| Formula | Case | Method | Remark | Result |
|---|---|---|---|---|
| (101) surface of α-cristobalite SiO₂ with 4.9 Q³ silanols/nm² | band of the Si-O stretch of OH bonded to Si (the 3rd highest in wavenumber of 3 such; one mode per cell) at the reacting site after the step O-H* + Si(nPr)(OMe)3 → O-Si(OMe)3* + C3H8, cell area 1.6 nm² | r2SCAN+rVV10 | the product may have lower forms | mean bond length ⟨r⟩ of the stretching bonds 1.631 Å; Cartesian force constant of the bonded pair projected onto the bond axis 25.8 eV/Å² |
| bare amorphous HfO₂ plus 10.0 HCl/nm² | recoil ejection of HCl from the surface, non-covalently held HCl, kicked as one body along the outward surface normal, Cl depth 1.31 Å from the topmost atom, 1.19 nm² cell, 0 K | RPBE on r2SCAN geometries | not checked against measurements; a learned potential made the glass | ΔE for removal of neutral HCl to infinity (all atoms frozen) 0.10 eV |